cyclo-[C(CHCH₃)CHCHCHCH] on Al-terminated Ni₂Al₃(101̄1) by rev-vdW-DF2 (remark: this method missed its lab check) -> adsorption energy (negative if bound) -2.86 eV, formation energy (against CH4(g) and H2(g)) 5.42 eV
Al(C₂H₅)₃ on NiAl(110) (Al/Ni termination) precovered by 1,4-diisopropyl-1,4-diazabutadiene at 1.2 per nm², 1.64 nm² cell, iPr-dad: 1,4-diisopropyl-1,4-diazabutadiene by optB88-vdW//rev-vdW-DF2 (remark: the same calculation in rev-vdW-DF2 missed its lab check on clean surfaces) -> adsorption energy (negative if bound) -1.34 eV
CH₃CH₂OH adsorbed on the Rh(111) surface with 1.9 preadsorbed EtCp ligands per nm², supercell area of 1.57 nm² by rev-vdW-DF2 (remark: this method missed its lab check on clean surfaces) -> adsorption energy (negative if bound) -0.56 eV
SiH₃N(CH₃)₂/CoSi₂(111) (Si-terminated) with 3.4 EtCp/nm² preadsorbed, supercell area of 1.49 nm² by r²SCAN+rVV10//rev-vdW-DF2 (remark: the same calculation in rev-vdW-DF2 missed its lab check on clean surfaces; the layer has a lower arrangement that the search missed) -> adsorption energy (negative if bound) -0.42 eV
Al(CH₃)₂Cl on the Al/Co-terminated (110) surface of CoAl at an initial Cl coverage of 6.6 atoms nm⁻², supercell area of 0.91 nm² by optB88-vdW//rev-vdW-DF2 (remark: the same calculation in rev-vdW-DF2 missed its lab check on clean surfaces; an adsorbed state may be short-lived) -> adsorption energy (negative if bound) -0.32 eV
pyridine adsorbed on diamond(111), with one H on each top C atom, undissociated, 1.14 molecules/nm² by rev-vdW-DF2//r²SCAN+rVV10 (remark: not checked against measurements) -> adsorption energy (negative if bound) -0.35 eV
AlCpCl2 adsorbed on Al/Cu-terminated η2-CuAl(001) (axes b < c < a) by rev-vdW-DF2 (remark: this method missed its lab check) -> adsorption energy (negative if bound) -2.27 eV, formation energy (against Al(s), CH4(g), HCl(g) and H2(g)) 1.39 eV
adsorbed (CH₃)₂NNH₂ on Ru(0001) with preadsorbed CH₃ at 5.9 per nm², supercell area of 1.02 nm² by optB88-vdW//rev-vdW-DF2 (remark: the same calculation in rev-vdW-DF2 missed its lab check on clean surfaces) -> adsorption energy (negative if bound) -1.14 eV, change in adsorption energy from the clean surface (positive if weaker) 0.67 eV
acetic acid adsorbed on AlN(10-10), with one OH on each top Al and one H on each top N, undissociated, 1.08 molecules/nm² by r²SCAN+rVV10 (remark: not checked against measurements; the surface is metastable, as it has a lower form) -> adsorption energy (negative if bound) -0.90 eV
RuCp2 adsorbed on bare Ir(111), undissociated, 0.98 molecules/nm² by r²SCAN+rVV10 (remark: this method missed its lab check; partly dissociated, with a bond stretched by over 18%; at best metastable, as a reacted form is lower in r2SCAN+rVV10) -> adsorption energy (negative if bound) -2.43 eV
BCl₃ on the fluorinated (111) surface of bixbyite Y₂O₃ carrying 9.3 F atoms per nm², undissociated, 0.52 molecules/nm² by ωB97M-V//r²SCAN+rVV10 (remark: not checked against measurements; one of several forms of this termination) -> adsorption energy (negative if bound) -2.87 eV
TaBr₅ adsorbed on the Al-terminated Al₃Ta(110) surface pre-covered by 17.9 Ta nm⁻², supercell area of 1.4 nm² by r²SCAN+rVV10//rev-vdW-DF2 (remark: the same calculation in rev-vdW-DF2 missed its lab check on clean surfaces; an adsorbed state may be short-lived; it may split as it lands) -> adsorption energy (negative if bound) -8.13 eV, change in adsorption energy from the clean surface (positive if weaker) -5.49 eV
SiH2(NHtBu)2 adsorbed on hydroxylated wurtzite ZnO(0001), with 5.6 bridging OH per nm², coverage 0.69 per nm², intact by ωB97M-V//r²SCAN+rVV10 (remark: not checked against measurements; the slab has an unscreened polarization field; a bond of the surface opens) -> adsorption energy (negative if bound) -2.07 eV
clean monoclinic ZrO₂(1̄11) substrate after Br₂ adsorption, undissociated, 0.75 molecules/nm² by r²SCAN+rVV10 (remark: not checked against measurements; at best metastable, as a reacted form is lower in r2SCAN+rVV10) -> adsorption energy (negative if bound) -0.87 eV
TiCl₄ on Si-terminated C54 TiSi₂(111) with 5.9 preadsorbed I atoms per nm², supercell area of 1.36 nm² by RPBE//rev-vdW-DF2 (remark: the same calculation in rev-vdW-DF2 missed its lab check on clean surfaces; the layer has a lower arrangement that the search missed) -> adsorption energy (negative if bound) 0.47 eV
Ti(N(CH3)2)2Cl2 adsorbed on Al-terminated Al3Ti(110) precovered with 7.1 CH3 per nm², supercell area of 1.4 nm² by rev-vdW-DF2 (remark: this method missed its lab check on clean surfaces; an adsorbed state may be short-lived; the layer has a lower arrangement that the search missed; the layer is metastable) -> adsorption energy (negative if bound) -0.46 eV